DFT results

Compound; Space group; System; Method; Remark; Result
trigonal CrHfCN; P3m1; -; DFT (r2SCAN); not the ground state; "density of states within about 0.4 eV of the Fermi energy 0.438 states/eV per atom; spin polarisation in the vicinity of the Fermi level 44.84 %; largest single-site spin moment (m_max) 2.113 μ_B"
tetragonal Sn2CSi; P-4m2; -; r2SCAN+D3(BJ); -; density of states within about 0.4 eV of the Fermi energy 0.095 states/eV per atom
A15 PtMo3; Pm-3n; -; DFT-PBE; -; density of states within about 0.4 eV of the Fermi energy 1.026 states/eV per atom
Ta2NbC3; P-62m; -; r2SCAN+rVV10; -; density of states within about 0.4 eV of the Fermi energy 0.708 states/eV per atom
trigonal Sn4S4Se3Te; P3m1; -; r2SCAN+rVV10; -; density of states within about 0.4 eV of the Fermi energy 0.128 states/eV per atom
monoclinic Mo2NbTi; C2/m; -; LDA+SOC; -; density of states within about 0.4 eV of the Fermi energy 1.042 states/eV per atom
orthorhombic Ni2Pd2Co2FeMn; Pmmm; 1 + 1 superlattice; DFT-PBEsol; -; "density of states within about 0.4 eV of the Fermi energy 0.973 states/eV per atom; spin polarisation in the vicinity of the Fermi level -27.67 %; largest single-site spin moment (m_max) 3.203 μ_B"
orthorhombic NiPtCoMn; Pmmm; -; BLYP; -; "density of states within about 0.4 eV of the Fermi energy 1.182 states/eV per atom; spin polarisation in the vicinity of the Fermi level -28.26 %; largest single-site spin moment (m_max) 3.363 μ_B"
tetragonal AuSnAl6; P4/mmm; 1 + 1 superlattice; DFT-PBE; doubtful: the k-mesh, or the interpolation on it, may be too coarse; density of states within about 0.4 eV of the Fermi energy 0.434 states/eV per atom
orthorhombic NiCoHf; Imma; 1 + 1 superlattice; DFT-PBE; -; "density of states within about 0.4 eV of the Fermi energy 1.067 states/eV per atom; spin polarisation in the vicinity of the Fermi level -19.90 %"
B2 PdCu; -; 1 + 1 superlattice; DFT-PBE; doubtful; density of states within about 0.4 eV of the Fermi energy 0.644 states/eV per atom
tetragonal Cu4Ag2PtNi; P4/mmm; 2 + 2 superlattice; DFT (LDA); -; density of states within about 0.4 eV of the Fermi energy 0.406 states/eV per atom
Cr2RhCo; Fm-3m; -; DFT-PBEsol; -; "density of states within about 0.4 eV of the Fermi energy 1.177 states/eV per atom; spin polarisation in the vicinity of the Fermi level 64.68 %; largest single-site spin moment (m_max) 2.017 μ_B"
monoclinic Mo2NbTaS8; Pm; 2 + 2 superlattice; DFT (r2SCAN); -; density of states within about 0.4 eV of the Fermi energy 0.465 states/eV per atom
trigonal NiMnCd2O4; P3m1; 2 + 2 superlattice; DFT-PBE; not the ground state; "density of states within about 0.4 eV of the Fermi energy 0.369 states/eV per atom; spin polarisation in the vicinity of the Fermi level -37.12 %; largest single-site spin moment (m_max) 4.155 μ_B"
MnPtTeSe; Pmma; 1 + 1 superlattice; DFT-PBEsol; not the ground state; "density of states within about 0.4 eV of the Fermi energy 0.626 states/eV per atom; spin polarisation in the vicinity of the Fermi level -9.26 %; largest single-site spin moment (m_max) 3.163 μ_B"
orthorhombic Ag3Al3Li2; Pmmm; 1 + 1 superlattice; DFT (r2SCAN); -; density of states within about 0.4 eV of the Fermi energy 0.217 states/eV per atom
tetragonal InAgCu2; P4/mmm; -; DFT-PBEsol; -; density of states within about 0.4 eV of the Fermi energy 0.268 states/eV per atom
orthorhombic TiHfSiGe; Pmma; 2 + 2 superlattice; vdW-DF2; doubtful: it relaxed to a cell whose proportions differ from the given one's by over 8%; density of states within about 0.4 eV of the Fermi energy 0.579 states/eV per atom
tetragonal Fe2PtNi; P4/mmm; 1 + 1 superlattice; DFT-PBE; -; "density of states within about 0.4 eV of the Fermi energy 0.820 states/eV per atom; spin polarisation in the vicinity of the Fermi level -51.90 %; largest single-site spin moment (m_max) 2.785 μ_B"
tetragonal BiLi4Ag2Sb; P4/mmm; 1 + 1 superlattice; DFT-PBEsol; doubtful: the cells may differ in a second way, such as a distortion that only some of them made, so their differences needn't come from the stated change; density of states within about 0.4 eV of the Fermi energy 0.170 states/eV per atom
orthorhombic Ni3Pt3CoMn; Pmm2; 1 + 1 superlattice; DFT-PBEsol; -; "density of states within about 0.4 eV of the Fermi energy 1.193 states/eV per atom; spin polarisation in the vicinity of the Fermi level -33.03 %; largest single-site spin moment (m_max) 3.430 μ_B"
hexagonal Zr2CN; P-6m2; 2 + 2 superlattice; DFT-PBEsol; -; density of states within about 0.4 eV of the Fermi energy 0.259 states/eV per atom
tetragonal Cu2AgNi; I4/mmm; -; DFT (r2SCAN); -; density of states within about 0.4 eV of the Fermi energy 0.496 states/eV per atom